Calculated properties

BiAs3Se3O4 (space group Amm2, #38) by DFT-PBEsol (remark: doubtful: the cell and its end members may not have kept one structure) → energy of mixing ΔE_mix (reference states: Bi4Se3O4 and As4Se3O4, both in space group Amm2) 28.23 meV/atom
Bi2As2Se3O4 (space group Amm2, #38) by PBEsol+D3(BJ) (remark: doubtful: it includes the strain energy of another functional's geometry) → energy of mixing ΔE_mix (reference states: Bi4Se3O4 and As4Se3O4, both in space group Amm2) 44.94 meV/atom